The Co(Fe) defect (site 2 of 2) in triclinic HFeO2 in P1, triclinic (substituted fraction x = 1/16) was studied in EV93, where its net spin moment of the cell equals 0.992 μB and its largest spin moment on one atom equals 3.850 μB.
Within vdW-DF-C09, a tetragonal YPt2Cu2(100) slab in I4/mmm, tetragonal (film thickness 3.7 Å) (remark: doubtful) is found to have a density of states within about 0.2 eV of the Fermi level of 0.507 states/eV per atom.
Within HSE06, Sc substituting for Ca in Sr3Ca3SnS8 in R-3m (1 in 6) is found to have a computed widest gap near the Fermi level of 1.534 eV and a computed gap between filled and empty levels of 0.000 eV.
Within r2SCAN+D3(BJ), the neutral Va(W) defect in cubic WRu2Zn in Fm-3m, cubic (32 atoms per supercell) is found to have a density of states within about 0.4 eV of the Fermi level of 0.480 states/eV per atom.
Within LDA, a sheet of VTeSe4 in C2/m (2 layers) is found to have a net magnetic moment of 0.17 μB/atom.
Within PBEsol, a hexagonal BaAuSn(11-20) slab in P-6m2, hexagonal (film thickness 4.9 Å) is found to have a mean distance to the nearest neighbour of 2.889 Å, a distance between the film's outermost nuclei of 3.085 Å and a shortest distance between two atoms of 2.729 Å.
Within LDA, a (0001)-cut slab of CrAl3 (t ≈ 9 Å, outermost Al atoms replaced with In) is found to have a net magnetic moment of 0.30 μB/atom.
Within HSE06, Ca2Pd2In3 in C2/m is found to have a density of states within about 0.2 eV of the Fermi level of 0.343 states/eV per atom.
A (010)-cut slab of TiMo3 (thickness ≈ 9 Å, indexed as {110} in the underlying cubic cell) was studied in HSE12s+SOC, where its computed band gap equals 0.00 eV.
Within PBEsol, a (11-20)-cut slab of Ag5Al (≈9-Å-thick layer, film plane {110} in the underlying cubic frame, outermost Ag exchanged for Cd) is found to have a mean distance to the nearest neighbour of 2.752 Å and a height between the outermost atoms of 7.625 Å.
Within SCAN+rVV10, the Sb(Ir) defect (site 1 of 2) in orthorhombic Ir2Si in Pnma, orthorhombic (substituted fraction x = 1/16) (remark: doubtful: it includes the strain energy of another functional's geometry) is found to have a substitution energy of 2.88 eV.
The Mn(Co) defect (site 1 of 2) in tetragonal Co3NiSi8 in P4/mmm, tetragonal (substituted fraction x = 1/12) was studied in HSE06, where its substitution energy equals 2.99 eV.
Within PBEsol, the (100) surface of Pd5In2Ge in Pbam (8.4 Å film) is found to have a density of states within about 0.2 eV of the Fermi level of 0.393 states/eV per atom.
The neutral B(i) defect in monoclinic CaFe4Al8 in C2/m, monoclinic (supercell size: 26 atoms, reference: pure elements) was studied in PBEsol, where its formation energy equals 1.52 eV.
Within HSE06, a monoclinic Ca2Pd2Ga(100) slab in C2/c, monoclinic (film thickness 4.8 Å) (remark: doubtful: it includes the strain energy of another functional's geometry) is found to have a surface energy of 0.86 J/m2.
Within PBEsol, the Zn(Co) defect in tetragonal Sc3Co2Pd in P4/mmm, tetragonal (substituted fraction x = 1/8) is found to have a density of states within about 0.4 eV of the Fermi level of 0.596 states/eV per atom, a spin polarisation near the Fermi level of 4.52 % and a largest spin moment on one atom of 0.552 μB.
orthorhombic K3YB2O6 in Pnnm, orthorhombic was studied in LDA, where its computed widest gap near the Fermi level equals 3.022 eV and its computed gap between filled and empty levels equals 3.022 eV.
The Ti(Si) defect in C40 WSi2 (substituted fraction x = 1/18) was studied in HSE06 (remark: doubtful: it includes the strain energy of another functional's geometry), where its substitution energy equals 0.26 eV.
Within HLE17, a two-dimensional structure of monoclinic CrClBr2 in C2/m, monoclinic (2-layer) is found to have an electron affinity of 7.08 eV.
Within PBEsol+DMFT, cubic Cu6CrO8 in Fm-3m, cubic is found to have a largest lasting moment of a d shell in the paramagnet of 2.075 μB and a largest instantaneous moment of a d shell of 2.327 μB.
a rhombohedral Fe4CoGa2(0001) slab in R-3m, rhombohedral (film thickness 17.4 Å) was studied in HSE06, where its computed band gap equals 0.00 eV.
tetragonal VRu2Ni in P4/mmm, tetragonal was studied in PBEsol+DMFT, where its largest lasting moment of a d shell in the paramagnet equals 0.132 μB, its largest instantaneous moment of a d shell equals 1.820 μB and its mass enhancement of the quasiparticles equals 1.244.
The Ru(Sr) defect (4-fold site) in orthorhombic SrHfO3 in Cmcm, orthorhombic (substituted fraction x = 1/8) was studied in TM, where its computed gap between filled and empty levels equals 0.242 eV.
Cd substituting for Al in Co2FeAl in Fm-3m (1 in 8) was studied in r2SCAN (remark: doubtful), where its net spin moment of the cell equals 41.11 μB.
Within PET-OMAD-S (machine-learned potential), orthorhombic Ba8Te2SeSI4 in Immm, orthorhombic is found to have a bulk modulus of 33 GPa.
The P(Sb) defect (next to 2 Y and 4 Zr) in tetragonal Y2ZrSb3 in I4/mmm, tetragonal (substituted fraction x = 1/15) was studied in r2SCAN, where its lattice constant a equals 4.290 Å, its lattice constant c equals 18.07 Å, its mean distance from the doped site to its 6 nearest neighbours equals 2.698 Å and its change in volume per atom equals -0.993 %.
Within PBEsol, Ga substituting for Hg (site 1 of 2) in Hg2Zn4S5Se in P3m1 (1 in 6) (remark: doubtful) is found to have a substitution energy of -0.36 eV.
Within vdW-DF-cx, the neutral Va(Y) defect in monoclinic SrCa2YSe4 in P2/m, monoclinic (32 atoms per supercell) is found to have a density of states within about 0.4 eV of the Fermi level of 0.158 states/eV per atom.
tetragonal Sc2FeAg in P4/mmm, tetragonal was studied in LDA, where its formation energy equals -0.32 eV/atom.
Within HISS, the neutral Mo(W) defect in trigonal WMoC in P-3m1, trigonal (24 atoms per supercell) is found to have a density of states within about 0.4 eV of the Fermi level of 0.387 states/eV per atom.
Within PBEsol, the neutral Va(N) defect in hexagonal HfZrSnN in P-6m2, hexagonal (32 atoms per supercell) is found to have a density of states within about 0.4 eV of the Fermi level of 0.463 states/eV per atom.
Within r2SCAN+D3(BJ), rhombohedral TaW6 in R-3, rhombohedral is found to have a computed band gap of 0.00 eV.